DFT results

InGa5P3As3 in No. 25, point defect Ge_As (site 1 of 2), 1 of 6 replaced by PBEsol -> ΔE_sub 1.2 eV
LuTaO4 (lutetium orthotantalate) in No. 13, point defect Ir_Lu, 1 of 4 replaced by r²SCAN -> ΔE_sub 9.3 eV
Cu3P2O8 in No. 146, point defect Sb_P (site 2 of 2), 1 of 4 replaced by PBEsol (remark: not the ground state; doubtful) -> ΔE_sub 3.7 eV
orthorhombic strontium tin oxide in No. 62, point defect Ca_Sr, 1 of 8 replaced by r²SCAN+D3(BJ) (remark: doubtful: it includes the strain energy of another functional's geometry) -> ΔE_sub 0.1 eV
GaAl3Sb4 in No. 9, point defect Mg_Al (site 1 of 3), 1 of 12 replaced by HSE06 -> ΔE_sub 0.7 eV
Sr2FeMoO6 in I4/m, V substituting for Mo, 1 in 4 by r²SCAN -> ΔE_sub -1.4 eV
Mg2GeSiN4 in Pmn21, Fe substituting for Si, 1 in 4 by r²SCAN+rVV10 -> ΔE_sub 4.6 eV
wolframite-type indium orthovanadate in No. 13, point defect C_O (4-fold site), 1 of 32 replaced by r²SCAN+D3(BJ) (remark: doubtful: it includes the strain energy of another functional's geometry) -> ΔE_sub 6.6 eV
SrY2Al9 in No. 166, point defect K_Sr, 1 of 4 replaced by MS0 (remark: doubtful: it includes the strain energy of another functional's geometry) -> ΔE_sub 1.4 eV
MoP2 (molybdenum diphosphide) in No. 36, point defect Pd_Mo, 1 of 12 replaced by HSE06 -> ΔE_sub 2.4 eV
CaZnO2 in P3121, Ag substituting for Zn, 1 in 9 by r²SCAN -> ΔE_sub 3.6 eV
SnSb2Te4 in No. 166, point defect As_Sn, 1 of 4 replaced by optB86b-vdW (remark: doubtful: it includes the strain energy of another functional's geometry) -> ΔE_sub 1.3 eV
zinc-blende MgSe in F-43m, Mn substituting for Mg, 1 in 27 by PBEsol -> ΔE_sub 2.0 eV
chalcopyrite magnesium silicon diphosphide in No. 122, point defect Nb_Mg, 1 of 10 replaced by HSE06 (remark: doubtful: it includes the strain energy of another functional's geometry) -> ΔE_sub 2.5 eV
Pd3In2S2 in R-3m, O substituting for S, 1 in 8 by PBEsol -> ΔE_sub 0.1 eV
U3H2O10 in No. 2, point defect N_O (site 5 of 5), 1 of 20 replaced by SevenNet-l3i5 (machine-learned potential) -> ΔE_sub 4.8 eV
MgCd4S2Se3 in No. 8, point defect In_Cd (site 2 of 4), 1 of 12 replaced by optB86b-vdW (remark: doubtful: it includes the strain energy of another functional's geometry) -> ΔE_sub 0.7 eV
Pd4Si in No. 43, point defect Sn_Si, 1 of 6 replaced by r²SCAN (remark: doubtful: it includes the strain energy of another functional's geometry) -> ΔE_sub 0.8 eV
Pd4GeSi3 in Pm, Zn substituting for Si (site 3 of 3), 1 in 12 by r²SCAN -> ΔE_sub -0.4 eV
CeNi2Al3 in No. 191, point defect Lu_Ce, 1 of 6 replaced by HSE06 (remark: doubtful: it includes the strain energy of another functional's geometry) -> ΔE_sub 0.1 eV
RuO2 (ruthenium oxide) in No. 136, point defect Ag_Ru, 1 of 8 replaced by r²SCAN -> ΔE_sub 3.0 eV
CaAg2In2 in No. 69, point defect Mg_In (5-fold site), 1 of 12 replaced by LDA (remark: doubtful: it includes the strain energy of another functional's geometry) -> ΔE_sub 0.3 eV
Zr3W3Al2C4 in No. 156, point defect Ta_Zr (site 2 of 3), 1 of 12 replaced by PBEsol -> ΔE_sub 0.2 eV
Sc4SeS3 in No. 221, point defect Hf_Sc (next to 6 S), 1 of 16 replaced by mBEEF (remark: doubtful) -> ΔE_sub 1.7 eV
Pb2Sn8Se5Te5 in No. 1, point defect As_Te (site 2 of 5), 1 of 10 replaced by BEEF-vdW -> ΔE_sub 0.6 eV
AgNCO in No. 11, point defect Ru_Ag, 1 of 8 replaced by r²SCAN (remark: doubtful: it includes the strain energy of another functional's geometry) -> ΔE_sub 2.5 eV
Al8As5Sb3 in P1, Ge substituting for Sb (site 3 of 3), 1 in 6 by r²SCAN (remark: doubtful) -> ΔE_sub 0.9 eV
In2Ga4P5As in No. 156, point defect Cd_Ga (site 2 of 4), 1 of 16 replaced by optB88-vdW (remark: doubtful: it includes the strain energy of another functional's geometry) -> ΔE_sub 1.1 eV
LaCuO3 in R-3c, Cl substituting for O, 1 in 24 by HSE06 (remark: doubtful: the cells may differ in a second way, such as a distortion that only some of them made, so their differences needn't come from the stated change) -> ΔE_sub -0.3 eV
delafossite silver indium oxide, point defect Sb_Ag, 1 of 7 replaced by PBEsol (remark: doubtful) -> ΔE_sub 0.2 eV
CaMnF6 in P312, Sr substituting for Ca, 1 in 6 by PBEsol -> ΔE_sub -0.1 eV
BaCu3O4 in No. 65, point defect Co_Cu (site 2 of 2), 1 of 12 replaced by vdW-DF2 (remark: doubtful: it includes the strain energy of another functional's geometry) -> ΔE_sub -0.6 eV